First-principles data

At the r²SCAN+rVV10 level, a free-standing (100) slab of polar orthorhombic (Pca21) Hf0.5Zr0.5O2 with 6 cation layers (polar axis c, Hf and Zr in alternate planes, 1×2 cell, bare, doped with 1 N for O and 1 F for O per 51 Å² cell, dopants in the second cation layer at the face with the lower vacuum level before doping) (remark: this method missed its lab check; the doped film is only metastable; the doped film is only metastable with the dopants in the middle) shows a segregation energy from the film's middle (negative if favorable) of -0.092 eV per N.